r²SCAN+D3(BJ)-ATM gives Ag substituting for Cu in CuAsO4 [I-4] (1 in 4) a substitution energy of 1.22 eV.